Computed values

When neutral O<sub>i</sub> in bismuth indate (#155) (30-atom cell) is calculated with GGA-PBEsol, the maximum atomic displacement in the host lattice is 1.322 angstrom. We ran GGA-PBEsol on neutral Yb<sub>i</sub> in ytterbium (#225) (27-atom cell) and found that its maximum atomic displacement in the host lattice is 0.332 angstrom. We ran PBE+D3(BJ) on neutral Sb<sub>i</sub> in BiSb<sub>3</sub>S<sub>3</sub>Te<sub>3</sub> (#1) (30-atom cell) and found that its maximum atomic displacement in the host lattice is 0.963 angstrom. When neutral Si<sub>i</sub> in ordered Si<sub>0.5</sub>Ge<sub>0.5</sub> (#166) (64-atom cell) is calculated with GGA-PBEsol, the maximum atomic displacement in the host lattice is 0.112 angstrom. We ran PBE+D3(BJ) on neutral Sn<sub>i</sub> in α-stannous oxide (32-atom cell) and found that its maximum atomic displacement in the host lattice is 0.802 angstrom. When neutral H<sub>i</sub> in Zr<sub>2</sub>NbMoN<sub>4</sub> (#25) (32-atom cell) is calculated with DFT-LDA, the maximum atomic displacement in the host lattice is 0.056 angstrom. We ran GGA-PBE on neutral In<sub>i</sub> in Cd<sub>2</sub>InGa<sub>3</sub>O<sub>8</sub> (#166) (28-atom cell) and found that its maximum atomic displacement in the host lattice is 1.846 angstrom. We ran GGA-PBEsol on a neutral S interstitial in Mg3CdS4 (R3m) (under -1.5% of biaxial strain in the (111) plane, 32-atom cell) and found that its maximum atomic displacement in the host lattice is 1.035 angstrom. When neutral B<sub>i</sub> in ZrCuSi<sub>2</sub> (#129) (under -1% of biaxial strain in the (001) plane (on the ordered crystal's own axes), 32-atom cell) is calculated with GGA-PBE, the maximum atomic displacement in the host lattice is 0.286 angstrom. When a neutral O vacancy (site 2 of 6) in NbZr3O8 (Pmm2) (24-atom cell) is calculated with GGA-PBE, the maximum atomic displacement in the host lattice is 0.118 angstrom. When neutral O<sub>i</sub> in cuprous chromite (#12) (32-atom cell) is calculated with GGA-PBEsol, the maximum atomic displacement in the host lattice is 0.221 angstrom. When neutral V<sub>Mn</sub> in Mn<sub>2</sub>Co<sub>2</sub>N (#65) (25-atom cell) is calculated with GGA-PBEsol, the maximum atomic displacement in the host lattice is 0.082 angstrom. When a neutral C interstitial in Nb3CN2 (Amm2) (30-atom cell) is calculated with r²SCAN, the maximum atomic displacement in the host lattice is 0.193 angstrom. We ran PBE+D3(BJ) on neutral O<sub>i</sub> in TaPtS<sub>2</sub>Se<sub>2</sub> (#164) (24-atom cell) and found that its maximum atomic displacement in the host lattice is 0.486 angstrom. We ran GGA-PBE on neutral V<sub>O</sub> (next to 1 Nb) in Li<sub>2</sub>TaNbO<sub>6</sub> (#38) (30-atom cell) and found that its maximum atomic displacement in the host lattice is 0.654 angstrom. When neutral H<sub>i</sub> in Cu3Au-type Ag<sub>3</sub>In (32-atom cell) is calculated with DFT-LDA, the maximum atomic displacement in the host lattice is 0.040 angstrom.